First-principles data

Within N12, LiIn2AsS2 (I-4m2, #119) is found to have a median optical transition energy of 4.703 eV.
ordered CdSi<sub>0.5</sub>Ge<sub>0.5</sub>N<sub>2</sub> (P222<sub>1</sub>, #17) ((2,2) superlattice) was studied in LDA, where its computed energy gap equals 1.48 eV.